a-SiO$_2$ (1.4 free OH nm⁻²), etch step (*O)3Si(OH) + HF(g) → (*O)3SiF + H2O(g) (HF replacing OH), initial d(Si-O) = 1.62, 1.64, 1.64, 1.66 Å at the reacting Si, 1.62 Å bond broken, cell area 1.45 nm²
functional: transition-state theory on HSE06-D3(BJ)//r²SCAN+rVV10 with a ωB97M-V cluster correction
remark: r2SCAN+rVV10 missed its lab check on barriers; one patch of a glass that a learned potential made; one site of one small amorphous model; other bonds change too; the surface is metastable, as it has a lower form
common logarithm of the rate in s⁻¹ per empty site for crossing the barrier from the gas at 1 Torr and 25 °C: -9.6
common logarithm of the rate in s⁻¹ per empty site for crossing the barrier from the gas at 1 Torr and 250 °C: -4.6
common logarithm of the rate in s⁻¹ per empty site for crossing the barrier from the gas at 1 Torr and 600 °C: -1.9
log₁₀[k(25 °C)/s⁻¹] for reaction from the adsorbed complex: -5.0
log₁₀[k(250 °C)/s⁻¹] for reaction from the adsorbed complex: 2.1
log₁₀[k(600 °C)/s⁻¹] for reaction from the adsorbed complex: 5.9

Si(111) surface with each topmost Si atom bonded to one H atom, etch step (*Si)SiH(OH)2 + HCl(g) → *SiH + SiHCl(OH)2(g) (HCl breaking the last Si-Si back bond), periodic slab with a lateral area of 1.15 nm²
functional: transition-state theory on r²SCAN+rVV10
remark: this method missed its lab check on barriers
common logarithm of the rate in s⁻¹ per empty site for crossing the barrier from the gas at 1 Torr and 25 °C: -13.1
common logarithm of the rate in s⁻¹ per empty site for crossing the barrier from the gas at 1 Torr and 250 °C: -6.7
common logarithm of the rate in s⁻¹ per empty site for crossing the barrier from the gas at 1 Torr and 600 °C: -3.1
log₁₀[k(25 °C)/s⁻¹] for reaction from the adsorbed complex: -8.2
log₁₀[k(250 °C)/s⁻¹] for reaction from the adsorbed complex: 0.2
log₁₀[k(600 °C)/s⁻¹] for reaction from the adsorbed complex: 4.6

fluorinated monoclinic HfO2(-111), with 18.3 F per nm², ligand transfer F* + Zn(CH3)2 → CH3* + ZnF(CH3), which hands CH3 to a top Hf atom (originally bonded to 5 F and 3 O), 1.31 nm² cell
functional: transition-state theory on rev-vdW-DF2//r²SCAN+rVV10
remark: r2SCAN+rVV10 missed its lab check on barriers; a lower path may exist; the products lie above the transition state; the starting site has a lower form; the surface is metastable, as it has a lower form
log10 of the pseudo-first-order rate constant in s⁻¹ per free site, from the gas at 1 Torr and 150 °C: -6.6
log10 of the pseudo-first-order rate constant in s⁻¹ per free site, from the gas at 1 Torr and 250 °C: -5.2
log10 of the pseudo-first-order rate constant in s⁻¹ per free site, from the gas at 1 Torr and 350 °C: -4.1
log10 of the rate coefficient in s⁻¹ for crossing the activation barrier from the adsorbed state, 150 °C: 1.1
log10 of the rate coefficient in s⁻¹ for crossing the activation barrier from the adsorbed state, 250 °C: 3.1
log10 of the rate coefficient in s⁻¹ for crossing the activation barrier from the adsorbed state, 350 °C: 4.5

bare Ge(100), with buckled dimers (p(2×2)), etch step CCl4(g) → CCl3 (on 1 Ge) + Cl (on 1 Ge) (CCl4 breaking its C-Cl bond), 1.28 nm² cell
functional: transition-state theory on RPBE//r²SCAN+rVV10
remark: not checked against measurements
log10 of the pseudo-first-order rate constant in s⁻¹ per free site, from the gas at 1 Torr and 25 °C: -4.2
log10 of the pseudo-first-order rate constant in s⁻¹ per free site, from the gas at 1 Torr and 250 °C: -1.4
log10 of the pseudo-first-order rate constant in s⁻¹ per free site, from the gas at 1 Torr and 600 °C: 0.3

otherwise hydrogen-covered 4H-SiC(000-1), reaction H(g) + CH3* → CH2* + H2(g) (abstraction by a radical) at a surface C atom, C-H at a neighbouring site, 0.98 nm² periodic surface cell
functional: transition-state theory on RPBE//r²SCAN+rVV10
remark: r2SCAN+rVV10 missed its lab check on barriers
lg(r/s⁻¹) per free surface site, gas → TS, 1 Torr, 1100 °C: 5.0
lg(r/s⁻¹) per free surface site, gas → TS, 1 Torr, 1350 °C: 5.1
lg(r/s⁻¹) per free surface site, gas → TS, 1 Torr, 1600 °C: 5.1

bare GaN(10-10), etch step *Ga + *NH2 + HF(g) → *Ga-F + NH3(g) (HF turning NH2 into NH3; once the site has reacted with 2 HF), 0.99 nm² cell
functional: transition-state theory on RPBE//r²SCAN+rVV10
remark: not checked against measurements; the products lie above the transition state
common logarithm of the rate in s⁻¹ per empty site for crossing the barrier from the gas at 1 Torr and 250 °C: -7.4
common logarithm of the rate in s⁻¹ per empty site for crossing the barrier from the gas at 1 Torr and 600 °C: -3.1
log₁₀[k(25 °C)/s⁻¹] for reaction from the adsorbed complex: -11.9
log₁₀[k(250 °C)/s⁻¹] for reaction from the adsorbed complex: -1.0
log₁₀[k(600 °C)/s⁻¹] for reaction from the adsorbed complex: 4.8

hydrogen-terminated AlN(000-1) surface, reaction Al(CH3)3(g) + H* → Al(CH3)2* + CH4(g) (exchange with a surface group; the molecule's C atom bonds to the surface group's H atom, and the rest of the molecule stays on the surface) at a surface N atom, fractional H surface coverage 0.75, slab supercell with 1.00 nm² surface area per side
functional: transition-state theory on rev-vdW-DF2//r²SCAN+rVV10
remark: not checked against measurements
lg(r/s⁻¹) per free surface site, gas → TS, 1 Torr, 1100 °C: 2.1
lg(r/s⁻¹) per free surface site, gas → TS, 1 Torr, 1350 °C: 1.8
lg(r/s⁻¹) per free surface site, gas → TS, 1 Torr, 1600 °C: 1.5
lg(k/s⁻¹), adsorbed state → TS, at 1100 °C: 9.2
lg(k/s⁻¹), adsorbed state → TS, at 1350 °C: 9.9
lg(k/s⁻¹), adsorbed state → TS, at 1600 °C: 10.4

amorphous Si2N2O with 1.7 NH2, 3.4 OH and 3.4 NH per nm², etch step (*NH)2(*O)SiF + H2O(g) → (*NH)(*O)SiF(OH) + *NH2 (H2O breaking the Si-N back bond), at the Si that starts bonded to F at 1.59, O at 1.64, N at 1.69 and N at 1.71 Å, whose 1.71 Å bond breaks, 1.18 nm² cell
functional: transition-state theory on RPBE//r²SCAN+rVV10
remark: r2SCAN+rVV10 missed its lab check on barriers; its edge-sharing tetrahedra may be unusually reactive; one patch of a glass that a learned potential made; one site of one small amorphous model; the surface is metastable, as it has a lower form
common logarithm of the rate in s⁻¹ per empty site for crossing the barrier from the gas at 1 Torr and 25 °C: -19.5
common logarithm of the rate in s⁻¹ per empty site for crossing the barrier from the gas at 1 Torr and 250 °C: -10.4
common logarithm of the rate in s⁻¹ per empty site for crossing the barrier from the gas at 1 Torr and 600 °C: -5.4

Si0.5Ge0.5(100)-(2×1), with one H on each dimer atom, etch step (*Ge)(*GeH)(*Si)SiH + HCl(g) → (*Ge)(*GeH)(*Si)SiCl + H2(g) (HCl replacing H), at a site where one Si atom starts bonded to H at 1.49, Si at 2.36, Ge at 2.40, Ge at 2.45 Å, 1.22 nm² cell
functional: transition-state theory on rev-vdW-DF2//r²SCAN+rVV10
remark: r2SCAN+rVV10 missed its lab check on barriers; one random arrangement of the alloy
log10 of the pseudo-first-order rate constant in s⁻¹ per free site, from the gas at 1 Torr and 25 °C: -13.2
log10 of the pseudo-first-order rate constant in s⁻¹ per free site, from the gas at 1 Torr and 250 °C: -6.1
log10 of the pseudo-first-order rate constant in s⁻¹ per free site, from the gas at 1 Torr and 600 °C: -2.2
log10 of the rate coefficient in s⁻¹ for crossing the activation barrier from the adsorbed state, 25 °C: -6.3

β-Si$_3$N$_4$(0001) terminated with 6.0 NH$_2$/nm² and 6.0 NH/nm², etch step (*N)2(*NH)SiF + HF(g) → (*N)(*NH)SiF2 + *NH (HF breaking the Si-N back bond (to *N), with a neighbouring group of the surface as the proton's relay), lateral cell area of 1.50 nm²
functional: transition-state theory on rev-vdW-DF2//r²SCAN+rVV10
remark: r2SCAN+rVV10 missed its lab check on barriers
log10 of the pseudo-first-order rate constant in s⁻¹ per free site, from the gas at 1 Torr and 250 °C: -11.1
log10 of the pseudo-first-order rate constant in s⁻¹ per free site, from the gas at 1 Torr and 600 °C: -5.7
log10 of the rate coefficient in s⁻¹ for crossing the activation barrier from the adsorbed state, 25 °C: -23.3
log10 of the rate coefficient in s⁻¹ for crossing the activation barrier from the adsorbed state, 250 °C: -7.9
log10 of the rate coefficient in s⁻¹ for crossing the activation barrier from the adsorbed state, 600 °C: 0.3

fluorinated m-ZrO$_2$(-111), F areal density 18.0 × 10¹⁴ cm⁻², ligand transfer F* + BCl3 → Cl* + BFCl2, which hands Cl to a top Zr atom (originally bonded to 5 F and 3 O; already with 2 Cl in place of as many F), lateral cell area of 1.33 nm²
functional: transition-state theory on ωB97M-V//r²SCAN+rVV10
remark: r2SCAN+rVV10 missed its lab check on barriers; a surface atom is also pulled from its site; the starting surface has a lower form; the surface is metastable, as it has a lower form
log10 of the pseudo-first-order rate constant in s⁻¹ per free site, from the gas at 1 Torr and 150 °C: -5.2
log10 of the pseudo-first-order rate constant in s⁻¹ per free site, from the gas at 1 Torr and 250 °C: -4.0
log10 of the pseudo-first-order rate constant in s⁻¹ per free site, from the gas at 1 Torr and 350 °C: -3.3
log10 of the rate coefficient in s⁻¹ for crossing the activation barrier from the adsorbed state, 150 °C: -0.2
log10 of the rate coefficient in s⁻¹ for crossing the activation barrier from the adsorbed state, 250 °C: 1.9
log10 of the rate coefficient in s⁻¹ for crossing the activation barrier from the adsorbed state, 350 °C: 3.4

fluorinated bixbyite In$_2$O$_3$(111), F areal density 3.4 × 10¹⁴ cm⁻², ligand transfer F* + SiHCl(CH3)2 → Cl* + SiHF(CH3)2, which hands Cl to a top In atom (originally bonded to 3 O and 3 F), lateral cell area of 1.78 nm²
functional: transition-state theory on ωB97M-V//r²SCAN+rVV10
remark: r2SCAN+rVV10 missed its lab check on barriers
log10 of the pseudo-first-order rate constant in s⁻¹ per free site, from the gas at 1 Torr and 150 °C: -3.5
log10 of the pseudo-first-order rate constant in s⁻¹ per free site, from the gas at 1 Torr and 250 °C: -2.7
log10 of the pseudo-first-order rate constant in s⁻¹ per free site, from the gas at 1 Torr and 350 °C: -2.2
log10 of the rate coefficient in s⁻¹ for crossing the activation barrier from the adsorbed state, 150 °C: 2.6
log10 of the rate coefficient in s⁻¹ for crossing the activation barrier from the adsorbed state, 250 °C: 4.4
log10 of the rate coefficient in s⁻¹ for crossing the activation barrier from the adsorbed state, 350 °C: 5.6

ZnF2(110), ligand transfer F* + SiCl2(CH3)2 → Cl* + SiFCl(CH3)2, which hands Cl to a top Zn atom (originally bonded to 5 F), 1.65 nm² cell
functional: transition-state theory on r²SCAN+rVV10
remark: this method missed its lab check on barriers
log10 of the pseudo-first-order rate constant in s⁻¹ per free site, from the gas at 1 Torr and 250 °C: 2.0
log10 of the pseudo-first-order rate constant in s⁻¹ per free site, from the gas at 1 Torr and 350 °C: 1.7
log10 of the rate coefficient in s⁻¹ for crossing the activation barrier from the adsorbed state, 150 °C: 1.3
log10 of the rate coefficient in s⁻¹ for crossing the activation barrier from the adsorbed state, 250 °C: 3.3
log10 of the rate coefficient in s⁻¹ for crossing the activation barrier from the adsorbed state, 350 °C: 4.7

bare ZrN(100), etch step *NH + HCl(g) → Cl (on 1 Zr) + *NH-H (HCl splitting its H-Cl bond; once the site has reacted with 1 HCl), 1.36 nm² cell
functional: transition-state theory on rev-vdW-DF2//r²SCAN+rVV10
remark: not checked against measurements; a barrierless path may exist
log10 of the pseudo-first-order rate constant in s⁻¹ per free site, from the gas at 1 Torr and 600 °C: 4.4
log10 of the rate coefficient in s⁻¹ for crossing the activation barrier from the adsorbed state, 25 °C: 6.5
log10 of the rate coefficient in s⁻¹ for crossing the activation barrier from the adsorbed state, 250 °C: 9.4
log10 of the rate coefficient in s⁻¹ for crossing the activation barrier from the adsorbed state, 600 °C: 10.9

bare (110) facet of NiAl, etch step CH3F(g) → CH3 (on 1 Al and 2 Ni) + F (on 1 Al) (CH3F breaking its C-F bond), lateral cell area of 0.92 nm²
functional: transition-state theory on RPBE//r²SCAN+rVV10
remark: not checked against measurements
log10 of the pseudo-first-order rate constant in s⁻¹ per free site, from the gas at 1 Torr and 25 °C: -11.2
log10 of the pseudo-first-order rate constant in s⁻¹ per free site, from the gas at 1 Torr and 250 °C: -4.9
log10 of the pseudo-first-order rate constant in s⁻¹ per free site, from the gas at 1 Torr and 600 °C: -1.2

bare amorphous InGaZnO4, etch step CH3F(g) → CH3 (on 1 O) + F (on 1 In and 1 Zn) (CH3F breaking its C-F bond), 1.16 nm² cell
functional: transition-state theory on HSE06-D3(BJ)//r²SCAN+rVV10
remark: not checked against measurements; one patch of a glass that a learned potential made
log10 of the pseudo-first-order rate constant in s⁻¹ per free site, from the gas at 1 Torr and 250 °C: -10.7
log10 of the pseudo-first-order rate constant in s⁻¹ per free site, from the gas at 1 Torr and 600 °C: -5.5
log10 of the rate coefficient in s⁻¹ for crossing the activation barrier from the adsorbed state, 25 °C: -21.5
log10 of the rate coefficient in s⁻¹ for crossing the activation barrier from the adsorbed state, 250 °C: -7.2
log10 of the rate coefficient in s⁻¹ for crossing the activation barrier from the adsorbed state, 600 °C: 0.5